| formula | space group | functional | remark | result |
|---|---|---|---|---|
| (11-1)-oriented GaRh₂La₂ surface | C2/c | PET-MAD, on structures that it relaxed and DFT didn't | on (11−1), with the saddle 0.31 eV below the gas | activation energy for dissociative chemisorption of N₂(g) (ML potential energies and geometries) 0.00 eV |
| AcIn3 | Pm-3m | r2SCAN+rVV10 | - | cell volume per atom 29.0 Å^3/atom |
| AgTl₂SeBr | Pnma | HSE06+D3 | - | cell volume per atom 28.7 Å^3/atom |
| fourfold vacancy beside Ta and Mg in Y2O3 at Δμ(O) = −2 eV | - | VASP (PBEsol, Makov-Payne) | - | thermal ionization energy of the first trapped electron 1.96 eV; first-electron lattice relaxation energy E_rel 1.05 eV; correlation energy U of the defect center 0.495 eV; binding energy 0.750 eV |
| antiperovskite Yb3SnO | Pm-3m | PBEsol with Hubbard-I f levels | - | computed electronic gap E_g in the Hubbard-I treatment, where it is closed or a 4f state defines it 0.0 eV |
| HgLu₂S₄ | P-1 | r2SCAN+rVV10 | - | formation energy -1.70 eV atom⁻¹ |
| 3C-SiC:NV⁻ (side Sn, back Sn, strain ε = (+2%, +1%, 0%), ¹³C = 4.9%, ²⁹Si = 2.5%) | - | VASP (HSE06) and PyCCE | - | ¹³C Fermi contact term at C1 112 MHz; mean number of nuclear memory spins per centre 0.729; Ramsey coherence time T_2* 1.18 µs |
| spinel Ga₂ZnO₄ | Fd-3m | DD-r2SCANH with spin-orbit coupling | - | bandgap difference (lowest direct − fundamental, DD-r2SCANH) 0.19 eV |
| CsLa5H5S4 | R3m | DFT (r2SCAN) | - | cell volume per atom 21.8 Å^3/atom |
| Os₁₀Ru₂B₁₅ | Cmcm | DFT (r2SCAN) | - | crystal density 14.16 g/cm3; energy relative to the most stable decomposition products -1 meV atom⁻¹; cohesive energy 7.20 eV atom⁻¹; DOS at the Fermi level 0.19 per eV per atom |
| CsCaP | P4/nmm | r2SCAN+rVV10 | - | cell volume per atom 34.1 Å^3/atom |
| V₂RhInO₈ | Pmma | DFT (r2SCAN) | - | cell volume per atom 12.7 Å^3/atom |